Calculated properties

Formula, Symmetry, System, Functional, Remark, Result
AgAsO₃(110) surface, C2/m, 8.2 Å slab, HISS, -, theoretical VBM–CBM gap 3.80 eV
CN, Pnnm, "(010) surface, 13.2 Å film", DFT (r2SCAN), -, mean NN distance 1.413 angstrom; film thickness t from the outermost nuclear positions 11.43 angstrom; smallest interatomic separation 1.377 angstrom
SrMg6Al2, P4/mmm, -, rev-vdW-DF2, -, density of states within about 0.4 eV of the Fermi energy 0.417 states/eV per atom
ScIn₂Ga₄AlAs₈, Pm, -, SCAN, doubtful: it includes the strain energy of another functional's geometry, ΔEf -0.42 eV per atom